Simulation summary

We ran r2SCAN meta-GGA on hexagonal N₂PSbTi₄ [P6̄m2, No. 187] and found that its minimum titanium–nitrogen bond distance d_min is 2.12 Å, its minimum titanium–phosphorus bond distance d_min is 2.51 Å and its minimum titanium–antimony bond distance d_min is 2.85 Å.

When monoclinic radium copper osmium oxide RaCuOsO₅ [C2/c, No. 15] is calculated with r²SCAN+U, the minimum osmium–oxygen bond distance d_min is 1.87 Å, the minimum copper–oxygen bond distance d_min is 1.97 Å and the minimum radium–oxygen bond distance d_min is 2.68 Å.

We ran r²SCAN+rVV10 on monoclinic rubidium thallium vanadium bromide RbTl₂VBr₈ [P2/m, No. 10] and found that its minimum vanadium–bromine bond distance d_min is 2.50 Å, its minimum thallium–bromine bond distance d_min is 2.98 Å and its minimum rubidium–bromine bond distance d_min is 3.38 Å.

When tetragonal rhodium iron germanide Rh₂FeGe [P4/mmm, No. 123] is calculated with r2SCAN meta-GGA, the minimum rhodium–iron bond distance d_min is 2.62 Å and the minimum rhodium–germanium bond distance d_min is 2.62 Å.

When orthorhombic francium lithium gallium oxide Fr₂Li₃GaO₄ [Ibam, No. 72] is calculated with r2SCAN meta-GGA, the minimum gallium–oxygen bond distance d_min is 1.88 Å, the minimum lithium–oxygen bond distance d_min is 2.00 Å and the minimum francium–oxygen bond distance d_min is 3.29 Å.

We ran r2SCAN meta-GGA on PdCrGeO6 [P42nm] and found that its minimum germanium–oxygen bond distance d_min is 1.88 Å, its minimum chromium–oxygen bond distance d_min is 1.90 Å and its minimum palladium–oxygen bond distance d_min is 1.97 Å.

When Sm3NiSi2 [Pnma] is calculated with r2SCAN meta-GGA, the minimum nickel–silicon bond distance d_min is 2.46 Å and the minimum samarium–nickel bond distance d_min is 2.86 Å.

We ran r²SCAN+rVV10 on tetragonal Br₅Cs₂IZr [I4mm, No. 107] and found that its minimum zirconium–bromine bond distance d_min is 2.63 Å, its minimum zirconium–iodine bond distance d_min is 2.88 Å and its minimum cesium–bromine bond distance d_min is 3.86 Å.

When NiGaCrO4 [Imma] is calculated with r²SCAN+U, the minimum gallium–oxygen bond distance d_min is 1.85 Å, the minimum chromium–oxygen bond distance d_min is 1.98 Å and the minimum nickel–oxygen bond distance d_min is 2.04 Å.

When orthorhombic CaLa₃O₄Se₃ [Amm2, No. 38] is calculated with r2SCAN meta-GGA, the minimum lanthanum–oxygen bond distance d_min is 2.26 Å, the minimum calcium–oxygen bond distance d_min is 2.31 Å and the minimum Se–Se interatomic distance is 2.72 Å.

We ran r²SCAN+rVV10 on C12H10Cu3I3N6 [P-1] and found that its minimum nitrogen–hydrogen bond distance d_min is 1.02 Å, its minimum carbon–hydrogen bond distance d_min is 1.08 Å, its minimum carbon–nitrogen bond distance d_min is 1.32 Å, its minimum C–C interatomic distance is 1.38 Å, its minimum copper–nitrogen bond distance d_min is 1.94 Å and its minimum Cu–Cu interatomic distance is 2.50 Å.

We ran r2SCAN meta-GGA on Mn2IrPt9 [P4/mmm] and found that its minimum iridium–platinum bond distance d_min is 2.76 Å, its minimum manganese–platinum bond distance d_min is 2.76 Å and its minimum Pt–Pt interatomic distance is 2.76 Å.

When Rb4CdPu3S8 [R-3m] is calculated with r²SCAN+rVV10, the minimum plutonium–sulfur bond distance d_min is 2.77 Å, the minimum cadmium–sulfur bond distance d_min is 2.78 Å and the minimum rubidium–sulfur bond distance d_min is 3.29 Å.

When orthorhombic Sm-Rh-Bi compound SmRhBi [Pnma, No. 62] is calculated with r2SCAN meta-GGA, the minimum rhodium–bismuth bond distance d_min is 2.73 Å and the minimum samarium–rhodium bond distance d_min is 3.07 Å.

When orthorhombic Ba-Ni-Ga compound BaNiGa₃ [Cmcm, No. 63] is calculated with r2SCAN meta-GGA, the minimum nickel–gallium bond distance d_min is 2.45 Å and the minimum barium–gallium bond distance d_min is 3.32 Å.

When La2Pd4BiSb3 [P-4m2] is calculated with r2SCAN meta-GGA, the minimum palladium–antimony bond distance d_min is 2.59 Å, the minimum palladium–bismuth bond distance d_min is 2.74 Å and the minimum lanthanum–palladium bond distance d_min is 3.42 Å.

When monoclinic La-Fe-Sn compound La₂Fe₃Sn₅ [C2/m, No. 12] is calculated with r2SCAN meta-GGA, the minimum Fe–Fe interatomic distance is 2.54 Å, the minimum iron–tin bond distance d_min is 2.57 Å and the minimum lanthanum–tin bond distance d_min is 3.24 Å.

We ran r2SCAN meta-GGA on HoAuIn [P-62m] and found that its minimum gold–indium bond distance d_min is 2.81 Å and its minimum holmium–gold bond distance d_min is 3.05 Å.

We ran r2SCAN meta-GGA on glaserite-type LuO₈Rb₃V₂ and found that its minimum vanadium–oxygen bond distance d_min is 1.65 Å, its minimum lutetium–oxygen bond distance d_min is 2.21 Å and its minimum rubidium–oxygen bond distance d_min is 2.73 Å.

We ran r2SCAN meta-GGA on tetragonal Zr-Ni-Ga compound Zr₄NiGa [I422, No. 97] and found that its minimum nickel–gallium bond distance d_min is 2.57 Å and its minimum zirconium–nickel bond distance d_min is 2.84 Å.

We ran r2SCAN meta-GGA on cubic calcium gold antimonide CaAu₂Sb [Fm3̄m, No. 225] and found that its minimum gold–antimony bond distance d_min is 3.05 Å and its minimum calcium–gold bond distance d_min is 3.05 Å.

We ran r2SCAN meta-GGA on Sc2Ag4Zn3 [Fmmm] and found that its minimum Zn–Zn interatomic distance is 2.51 Å, its minimum Ag–Ag interatomic distance is 2.66 Å and its minimum scandium–silver bond distance d_min is 2.95 Å.

When Nd3BeCrS7 [P63] is calculated with r2SCAN meta-GGA, the minimum beryllium–sulfur bond distance d_min is 2.10 Å, the minimum chromium–sulfur bond distance d_min is 2.41 Å and the minimum neodymium–sulfur bond distance d_min is 2.76 Å.

We ran r2SCAN meta-GGA on cubic GdKO₆RaW [F4̄3m, No. 216] and found that its minimum tungsten–oxygen bond distance d_min is 1.93 Å, its minimum gadolinium–oxygen bond distance d_min is 2.29 Å, its minimum potassium–oxygen bond distance d_min is 2.99 Å and its minimum radium–oxygen bond distance d_min is 2.99 Å.

We ran r2SCAN meta-GGA on trigonal Ga₂O₇Rb₂Sb₂ [P3̄m1, No. 164] and found that its minimum gallium–oxygen bond distance d_min is 1.78 Å, its minimum antimony–oxygen bond distance d_min is 1.95 Å and its minimum rubidium–oxygen bond distance d_min is 3.06 Å.

When HfZrRu [I4mm] is calculated with r2SCAN meta-GGA, the minimum hafnium–ruthenium bond distance d_min is 2.79 Å and the minimum zirconium–ruthenium bond distance d_min is 2.83 Å.

When orthorhombic yttrium platinum germanide Y₃PtGe₂ [Pnma, No. 62] is calculated with r2SCAN meta-GGA, the minimum platinum–germanium bond distance d_min is 2.61 Å and the minimum yttrium–platinum bond distance d_min is 2.87 Å.

We ran r2SCAN meta-GGA on tetragonal La-Pd-Ga compound La₅Pd₂Ga [I4/mcm, No. 140] and found that its minimum Pd–Pd interatomic distance is 3.00 Å, its minimum lanthanum–palladium bond distance d_min is 3.11 Å and its minimum lanthanum–gallium bond distance d_min is 3.38 Å.

When monoclinic sodium lanthanum cerium sulfide Na₃La₂CeS₆ [C2/m, No. 12] is calculated with r²SCAN+rVV10, the minimum cerium–sulfur bond distance d_min is 2.86 Å, the minimum lanthanum–sulfur bond distance d_min is 2.89 Å and the minimum sodium–sulfur bond distance d_min is 2.95 Å.

We ran r²SCAN+rVV10 on Y6Bi2Sb3Te [C2/m] and found that its minimum yttrium–antimony bond distance d_min is 3.06 Å, its minimum yttrium–bismuth bond distance d_min is 3.12 Å and its minimum yttrium–tellurium bond distance d_min is 3.16 Å.

We ran r2SCAN meta-GGA on rhombohedral lithium strontium technetium nitride Li₃SrTcN₃ [R3̄, No. 148] and found that its minimum technetium–nitrogen bond distance d_min is 1.88 Å, its minimum lithium–nitrogen bond distance d_min is 2.02 Å and its minimum strontium–nitrogen bond distance d_min is 2.66 Å.

We ran r2SCAN meta-GGA on monoclinic palladium niobium oxide PdNb₂O₆ [C2/c, No. 15] and found that its minimum niobium–oxygen bond distance d_min is 1.81 Å and its minimum palladium–oxygen bond distance d_min is 2.00 Å.